Calculated properties

1. amorphous SiO2 with 4.1 OH per nm², etch step (*O)3SiF + H2O(g) → (*O)2SiF(OH) + *OH (H2O breaking the Si-O back bond), at a site where one Si atom starts bonded to F at 1.59, O at 1.60, O at 1.63, O at 1.63 Å, 1.45 nm² cell: transition-state theory on ωB97M-V//r2SCAN+rVV10 (remark: r2SCAN+rVV10 missed its lab check on barriers; one patch of a glass that a learned potential made; one site of one small amorphous model; the reference surface relaxed to a lower form; the surface is metastable, as it has a lower form) log10 of the rate of crossing the barrier in s⁻¹ (from the gas at 1 Torr, per free site, 250 °C) -6.4, log10 of the rate of crossing the barrier in s⁻¹ (from the gas at 1 Torr, per free site, 600 °C) -3.2, log10 of the rate constant of crossing the barrier in s⁻¹ (from the adsorbed state, 25 °C) -12.7, log10 of the rate constant of crossing the barrier in s⁻¹ (from the adsorbed state, 250 °C) -2.2, log10 of the rate constant of crossing the barrier in s⁻¹ (from the adsorbed state, 600 °C) 3.3